First-principles data

- CoNi2 (No. 164), double counting: fixed, kelvin: 600: r2SCAN+DMFT at 600 K with a fixed double counting magnetic ions' share of the states at the poorer edge of the gap by DMFT, taken as 0 if there is no gap or a wide band sets it 0.00 %
- TiTaN2 (P-6m2), (20-21) surface: DFT-r2SCAN surface energy 2.69 J/m²
- K2H2C(CO3) (No. 2): r2SCAN+rVV10 energy of formation -1.32 eV per atom
- Co5AlB4 (No. 47): DFT-r2SCAN shear modulus 115 GPa, Young's modulus 295 GPa